Q: What does r²SCAN give for an O atom (bonded to 2 In and 1 Ga; 2.35 Å from the defect) at an O vacancy holding one H (charge -1; as H on metal; the missing O was bonded to 1 In and 2 Ga; nearest metals Ga at 1.8 Å, In at 2.4 Å, Ga at 2.8 Å, In at 3.4 Å and Ga at 3.5 Å) in amorphous InGaZnO_x (In/Ga/Zn molar ratio 3/2/1) (remark: such values missed their lab check; a learned potential made the glass; it may ionize in a larger cell; metals trap two of the electrons, and in HSE06 such forms are almost never as stable as charge +1)?
A: The quadrupole coupling C_Q of ¹⁷O is 5.87 MHz and the field-gradient asymmetry η is 0.42.

Task: estimate the r2SCAN with HSE06 band edges result for La on the Ce site (La_Ce) in ceria (CeO2) (at the chemical-potential limit giving the lowest formation energy, Δμ(La) = -7.53 eV, Δμ(Ce) = -8.97 eV (elemental references)) (remark: not checked against measurements).
Answer: formation energy with Fermi level at valence band top (charge +1) 0.49 eV

Q: What does ωB97M-V/C-PCM//B3LYP-D4 give for aqueous-phase Si–F scission of Si(OH)3-F by the OH⁻ ion (1 further explicit water, etchant at 1 mol/L, associative path) (remark: this method missed its lab check; with so few waters the separated reactants lie too high, so the etchant seems too reactive)?
A: The Gibbs energy of the reactant complex relative to the separated reactants (25 °C) is -53.4 kJ/mol, the Gibbs energy of the first transition state relative to the separated reactants (Si-O forms and H transfer, 25 °C) is -13.3 kJ/mol, the Gibbs energy of the intermediate relative to the separated reactants (adduct, 25 °C) is -63.3 kJ/mol, the Gibbs energy of the second transition state relative to the separated reactants (Si-F breaks, 25 °C) is -51.7 kJ/mol and the Gibbs energy of the product complex relative to the separated reactants (25 °C) is -72.9 kJ/mol.

Task: estimate the HSE06-D3(BJ)//r2SCAN+rVV10 with a CCSD(T) cluster correction result for the etch step (*Ge)SiH2(OH) + H(g) → *Ge• + SiH3(OH)(g) (H• breaking the last Si-Ge back bond, from the Si side) on Ge(111) capped by a monolayer of H, one on each topmost Ge (surface unit cell of 1.25 nm²) (remark: not checked against measurements).
Answer: adsorption energy before reaction (negative if bound) 0.03 eV, reaction energy (from the separated reactants to the separated products) -1.07 eV, reaction energy (from the separated reactants to the adsorbed products, before desorption) -1.34 eV and desorption energy of the gaseous product 0.28 eV

Q: What does ωB97M-V/SMD//B3LYP-D4 give for the aqueous cleavage of the Sn-O bond of Sn(OH)3-OIn(OH)2(H2O) (a cluster model of an oxide of In, Ga, Zn or Sn, such as IGZO or ITO) by water (3 further explicit waters, in pure water, hydrolysis) (remark: this method missed its lab check; the change with temperature is unreliable; the metal has fewer neighbors than in many solids, so may react far more easily than its film; the metal may hold too few waters; ωB97M-V's barriers on metals are below measured ones; forms with a further bridge, which can be much lower, were left out)?
A: The Gibbs energy barrier at 80 °C (largest rise from the reactants or any minimum reached first) is 42.2 kJ/mol, the log10 of the Eyring rate per bond in s⁻¹ (80 °C, in pure water) is 6.6, the Gibbs energy barrier at 160 °C (largest rise from the reactants or any minimum reached first) is 41.1 kJ/mol and the log10 of the Eyring rate per bond in s⁻¹ (160 °C, in pure water) is 8.0.

Q: What does PBEsol give for carbon grain-boundary diffusion along the CSL Σ5 (310)[001] symmetric tilt boundary in face-centred cubic gold (remark: the same calculation in r2SCAN missed its lab check)?
A: The energy of the substitutional C above the most stable state of C there is 0.17 eV and the energy of the interstitial C above the most stable state of C there is 0.00 eV.

Q: What does DD-PBE0 on HSE06 geometries give for Mn on the B site (Mn_B) in zinc-blende BN (charge 0, spin 2, about D2d symmetry, nucleus: Mn with 4 N at 1.81 to 1.82 Å, part of the defect and with the most spin) (remark: the ground state is unsure)?
A: The net spin on the atom (in its Voronoi cell) is 3.493 electrons.

Q: What does PBE0-D3(BJ) on r2SCAN+rVV10 geometries give for the reaction Sn-O + HF → Sn-F + H-O of one molecule with one Sn-O bond in glassy ZnSnO3 (one representative site: d(Sn–O) = 1.96 Å, attacked Sn neighbors 5 O, leaving O neighbors 1 Sn + 2 Zn, ∠Sn–O–X = 110°, 112° from this bond) (remark: the same calculation in r2SCAN+rVV10 missed its lab check on reaction energies; a learned potential made the glass; other bonds change too; the search is unsure in glasses with a metal; the molecule falls apart with no barrier; the attacked bond doesn't fully break; includes a lasting rearrangement of the glass)?
A: The reaction energy (from the free gas and the empty glass, negative if favourable) is -0.61 eV.

Q: What does B3LYP-D4/C-PCM give for the oxidative attack of CH3C(O)OOH on the Si–H bond of the SiGeSn model cluster Si(SiH3)(SnH3)(OH)-H in aqueous solution (1 M etchant, +3 explicit H2O, multi-step oxidation) (remark: this method missed its lab check)?
A: The Gibbs energy rise at 25 °C (between the two points that set ωB97M-V's barrier) is 80.4 kJ/mol.

Q: What does r2SCAN-D4//ωB97X-D3(BJ) give for the gas-phase protolysis BBr2Cl + HCl → BBrCl2 + HBr (remark: the same calculation in ωB97M-V missed its lab check on activation energies)?
A: The activation enthalpy at 298 K (from separated reactants, singlet path) is 65.1 kJ/mol.

Q: What does PBEsol ΔSCF on r2SCAN+rVV10 geometries give for an O atom (bonded to H and C, and to Zn of the surface; donating an H bond to O) of intact adsorbed MeOH on pristine wurtzite ZnO(10-10) (areal coverage of 0.75 per square nanometer) (remark: not checked against measurements)?
A: The core-level O 1s binding-energy shift (relative to O bonded to H and C in gaseous MeOH) is -1.10 eV.

Q: What does r2SCAN with semicore states give for an O atom (bonded to 1 In and 2 Ga at 1.82 to 2.12 Å) (the higher in coupling of 2 such) in indium gallium oxide (amorphous, 1 In per 2 Ga) (defect-free, melt-quenched sample 6) (remark: such values missed their lab check; a learned potential made the glass)?
A: The quadrupole coupling C_Q of ¹⁷O is 5.20 MHz.